{"formula": "Ba0.486Ca0.514F2", "sg": "Fm-3m", "case": "configurationally random alloy", "xc": "DFT-r2SCAN", "enthalpy of formation [eV/atom]": -4.16}
{"formula": "La0.375Y0.625ScO3", "sg": "Pnma", "case": "random alloy", "xc": "DFT-r2SCAN", "enthalpy of formation [eV/atom]": -3.83}
{"formula": "Ni0.25Mg0.75O", "sg": "Fm-3m", "case": "configurationally random alloy", "xc": "r2SCAN+U", "enthalpy of formation [eV/atom]": -2.60}
{"formula": "CsTbP4O12", "sg": "P21", "xc": "DFT-r2SCAN", "enthalpy of formation [eV/atom]": -2.67}